{"compound": "2H-silicon carbide", "space_group": "#186", "system": "substitutional aluminum on the silicon site, 5.56% Al-doped, under -0.5% (0001) epitaxial strain", "method": "PBEsol", "lattice parameter a [angstrom]": 3.062, "unit-cell parameter c [angstrom]": 5.083, "mean dopant–neighbour distance over the 4 closest atoms [angstrom]": 1.974, "volume change per atom [%]": 0.534}
{"compound": "Ti2N2O", "space_group": "Cmc21", "system": "(010) surface, 6.1 Å film", "method": "PBE", "electron affinity (EA) [eV]": 2.76}
{"compound": "HSeY", "space_group": "#187", "system": "(11-20) facet, film 7.6 angstroms in thickness", "method": "LAK", "remark": "doubtful: it includes the strain energy of another functional's geometry", "surface energy γ [J/m²]": 1.02}
{"compound": "TiTa2Nb2N5", "space_group": "C2/m", "method": "MACE-MPA-0 (machine-learned potential)", "atomic volume [Å³/atom]": 10.7}
{"compound": "K2TeO3", "space_group": "P-3", "method": "PBE", "remark": "doubtful: it includes the strain energy of another functional's geometry", "formation energy from the elements [eV per atom]": -1.52}
{"compound": "niobium carbide Nb4C3", "space_group": "#160", "system": "(11-20) facet, film 7.8 angstroms in thickness", "method": "PBEsol", "calculated bandgap [eV]": 0.00}
{"compound": "CdMnCl4", "space_group": "C2/m", "method": "LDA+U", "largest local spin magnetic moment μ_spin [μB]": 4.572}
{"compound": "Ge2Si3", "space_group": "Cm", "system": "Sb substituting for Si (site 4 of 6), 1 in 18", "method": "r2SCAN", "ΔE_sub [eV]": 1.14}